DFT results

crystal; space group; system; method; remark; result
rutile TiO2; P42/mnm; Pt on Ti's site, net spin 0 μB at charge 0 and 1 μB at charge -1; HSE06; "depends on the cell's size; the host also self-traps holes; such barriers missed their lab check, and real ones can be far lower"; classical capture barrier from the configuration-coordinate curves (hole capture at charge -1) 1.12 eV
monoclinic HfO₂; -; W-H pair (W_{Hf}–Hᵢ), total magnetic moment 1 μB for q = +2 and 2 μB for q = +1, metastable configuration at q = +1; DD-r²SCAN; "the pair isn't bound at some charges; the host also self-traps holes; from an extrapolated curve; such barriers missed their lab check, and real ones can be far lower"; classical capture barrier from the configuration-coordinate curves (hole capture at charge +1) 1.71 eV
4H-SiC; P6₃mc; Sc-Sc pair (Sc_{Si}–Sc_{Si}), both on k sites of Si, spin moment 0 μB in charge state 0 and 1 μB in charge state -1, metastable in charge state -1; DD-r²SCAN; "the spin is unsure; may be a broken-symmetry spin state; from an extrapolated curve; such barriers missed their lab check, and real ones can be far lower"; classical capture barrier from the configuration-coordinate curves (hole capture at charge -1) 0.11 eV
α-GaN; -; Ca-P pair (Ca_{Ga}–P_{N}), total magnetic moment 0 μB for q = +3 and 1 μB for q = +2, metastable configuration at q = +3; HSE06; "it has rearranged away from the named sites; one charge is never the lowest (negative U); the same atoms are lower as another defect; from an extrapolated curve; such barriers missed their lab check, and real ones can be far lower"; classical capture barrier from the configuration-coordinate curves (electron capture at charge +3) 2.45 eV
theta-Al₂O₃; -; Al monovacancy, Al site with O coordination number 4 and average bond distance 1.77 Å, supercell moment 2 μB for charge -1, 1 μB for charge -2, metastable atomic arrangement for charge -2; r²SCAN; such barriers missed their lab check, and real ones can be far lower; "classical capture barrier from the configuration-coordinate curves (hole capture at charge -2) 0.21 eV; Marcus capture barrier (hole capture at charge -2) 0.15 eV"
β-Ga₂O₃; C2/m; Ir incorporated on the Ga sublattice, Ga site surrounded by 6 O atoms averaging 2.00 Å away, m_tot(q = +2) = 2 μB, m_tot(q = +1) = 1 μB; r²SCAN; "the host also self-traps holes; such barriers missed their lab check, and real ones can be far lower"; "classical capture barrier from the configuration-coordinate curves (hole capture at charge +1) 0.01 eV; Marcus capture barrier (hole capture at charge +1) 0.01 eV"
diamond cubic Si; Fd-3m; C on Si's site next to interstitial Cl, net spin 1 μB at charge 0 and 0 μB at charge -1, in a metastable form at charge 0; HSE06; "it has rearranged away from the named sites; from an extrapolated curve; such barriers missed their lab check, and real ones can be far lower"; classical capture barrier from the configuration-coordinate curves (hole capture at charge -1) 1.78 eV
monoclinic ZrO2; P21/c; Au on Zr's site, net spin 0 μB at charge -1 and 1 μB at charge -2; HISS; such barriers missed their lab check, and real ones can be far lower; "classical capture barrier from the configuration-coordinate curves (electron capture at charge -1) 0.11 eV; Marcus capture barrier (electron capture at charge -1) 0.10 eV"